Simulation summary

hexagonal gallium(III) nitride, pair made of an Al atom occupying a Ga lattice site and a Zn atom occupying a Ga lattice site, charge 0, spin 1/2, about C1 symmetry, nucleus: Ga with 4 N at 1.93 to 1.96 Å, 1.95 Å from the atom with the most spin, the 3rd highest in isotropic coupling's size of 3 such | r²SCAN on HSE06 geometries (remark: the isotropic part lacks core polarization; in a test radical the isotropic part was over 25% off the all-electron value) | Fermi contact term for ⁶⁹Ga -72.6 MHz | anisotropic part (A∥ − a_iso)/2 of the ⁶⁹Ga hyperfine interaction 1.56 MHz